Formula & Case & Theory & Remark & O 1s BE shift (initial state only) vs. mean O BE of the defect-free film [eV] & O 1s binding energy shift in the initial-state approximation, relative to the same atom without the defect [eV] \\
\hline
amorphous InGaZnO$_4$ & O atom (bonded to 3 In and 1 Ga; 3.26 Å from the defect) at interstitial H (charge -1; as H on metal; nearest metals In at 1.8 Å, In at 2.0 Å, Ga at 3.0 Å, Ga at 3.0 Å and In at 3.1 Å) & r²SCAN & not checked against measurements; a learned potential made the glass; usually not the lowest form at this charge; includes a lasting rearrangement of the glass; without the cell's charged background, about 0.2 eV higher per unit of positive charge; with the core hole its sign may differ & -0.11 & -0.23 \\